A random alloy of NixZn1−xTiO3 (x = 0.375) in R-3, No. 148 was studied in r²SCAN+U, where its average magnitude of the local Ni spin moment (atomic spheres) equals 1.70 Bohr magnetons.
Within r²SCAN+U, a random alloy of LuV0.5Rh0.5O3 in Pnma is found to have an average magnitude of the local Rh spin moment (atomic spheres) of 0.05 Bohr magnetons and an average magnitude of the local V spin moment (atomic spheres) of 1.48 Bohr magnetons.
Within r²SCAN+rVV10, a random alloy of PbxV1−xO (x = 0.625) in P4/nmm, No. 129 (remark: The cell didn't keep the structure that is given, since its atoms moved up to 1.7 Å from their sites, so its values are those of a distorted form) is found to have an average magnitude of the local V spin moment (atomic spheres) of 1.55 Bohr magnetons.
Within r2SCAN, a random alloy of FexV1−xPd3 (x = 0.5) in Pm-3m, No. 221 is found to have an average magnitude of the local Fe spin moment (atomic spheres) of 3.61 Bohr magnetons, an average magnitude of the local V spin moment (atomic spheres) of 1.50 Bohr magnetons and an average magnitude of the local Pd spin moment (atomic spheres) of 0.12 Bohr magnetons.
Within r2SCAN, a random alloy of (YxCa1−x)2Ru2O7 (x = 0.625) in Fd-3m, No. 227 is found to have an average magnitude of the local Ru spin moment (atomic spheres) of 1.26 Bohr magnetons.
Within r²SCAN+rVV10, a random alloy of HfxW1−xSe2 (x = 0.857) in P-3m1, No. 164 is found to have an average magnitude of the local W spin moment (atomic spheres) of 0.45 Bohr magnetons.
Within r2SCAN, a random alloy of Fe1.5Cu1.5Sn in P6_3/mmc, No. 194 is found to have an average magnitude of the local Fe spin moment (atomic spheres) of 2.83 Bohr magnetons.
A random alloy of (FexRh1−x)2MnAl (x = 0.25) in Fm-3m, No. 225 was studied in r2SCAN, where its average magnitude of the local Fe spin moment (atomic spheres) equals 2.37 Bohr magnetons, its average magnitude of the local Rh spin moment (atomic spheres) equals 0.14 Bohr magnetons and its average magnitude of the local Mn spin moment (atomic spheres) equals 3.71 Bohr magnetons.
Within r²SCAN+U, a random alloy of GdTi0.75Al0.25O3 in Pnma is found to have an average magnitude of the local Gd spin moment (atomic spheres) of 6.84 Bohr magnetons and an average magnitude of the local Ti spin moment (atomic spheres) of 0.66 Bohr magnetons.
Within r2SCAN, a random alloy of La3Ir0.625Nb0.375O7 in Cmcm is found to have an average magnitude of the local Ir spin moment (atomic spheres) of 0.79 Bohr magnetons and an average magnitude of the local O spin moment (atomic spheres) of 0.05 Bohr magnetons.
A random alloy of Ba2Ir0.467Sn0.533O4 in I4/mmm, No. 139 was studied in r2SCAN, where its average magnitude of the local Ir spin moment (atomic spheres) equals 0.46 Bohr magnetons.
Within r2SCAN, a random alloy of Ca(NixCo1−x)2Ge2 (x = 0.25) in I4/mmm, No. 139 is found to have an average magnitude of the local Co spin moment (atomic spheres) of 0.78 Bohr magnetons and an average magnitude of the local Ni spin moment (atomic spheres) of 0.19 Bohr magnetons.